ωB97M-V//ωB97X-D3(BJ) gives the gas-phase ion-pair formation e⁻ + Zr(vinyl)(NMe2)3 → Zr(NMe2)3⁺ + C2H3⁻ + e⁻ (remark: not checked against measurements) a reaction threshold energy from thermochemistry at 0 K of 8.08 eV.

B2GP-PLYP-D3(BJ)//ωB97X-D3(BJ) gives the gas-phase dissociative electron attachment e⁻ + TiF4(NCMe) → TiF3(NCMe)⁻ (rearranged) + F (NCMe: acetonitrile) (remark: not checked against measurements) a reaction threshold energy from thermochemistry at 0 K of 3.40 eV.